DFT results

Formula	Method	Partial DOS of Co 3d states at EF per eV and Co atom	Partial DOS of Nb 4d states at EF per eV and Nb atom	Partial DOS of Sn 5s states at EF per eV and Sn atom	Partial DOS of Sn 5p states at EF per eV and Sn atom
cubic SnNbCo2	r2SCAN	0.12	1.01	0.006	0.067